YCr2O6(10-11) (P-31m, #162), 12.7 Å film
functional: HSE12s
valence band maximum below the vacuum level: 7.12 eV

AuInTe2 (Pccm), sheet, 1 layer
functional: HISS
valence band maximum below the vacuum level: 6.39 eV

ordered Sc0.5In0.25Al0.25N(110) (P4/mmm, #123), 8.9 Å film
functional: PBEsol
valence band maximum below the vacuum level: 3.92 eV

Na3Ca2BiO6(001) (Fddd, #70), 5.0 Å film
functional: PBEsol
valence band maximum below the vacuum level: 3.90 eV

BaNiF4(010) (Cmc2_1, #36), 21.6 Å film
functional: r2SCAN
valence band maximum below the vacuum level: 6.52 eV

ordered SrS0.2Se0.8(100) (I4/mmm, #139), 8.7 Å film
functional: LDA
valence band maximum below the vacuum level: 4.39 eV

CaIr2O6(10-11) (P-31m, #162), 9.9 Å film
functional: MVS
remark: doubtful
valence band maximum below the vacuum level: 5.49 eV

VSe2, I_Se center in a sheet, 12.5% I
functional: r2SCAN
remark: doubtful
valence band maximum below the vacuum level: 4.89 eV